- Y5MgRh4 [P4/mmm, no. 123]: r2SCAN shear modulus μ 30.2 GPa, Young's modulus of elasticity 80.6 GPa, ν 0.34, density 6.80 g/cc, bulk modulus under hydrostatic loading 78.4 GPa, universal anisotropy index A^U 0.31
- ScHfSnC [P-6m2]: r2SCAN shear modulus μ 84.9 GPa, Young's modulus of elasticity 207 GPa, ν 0.22, density 8.30 g/cc, bulk modulus under hydrostatic loading 122 GPa, universal anisotropy index A^U 0.05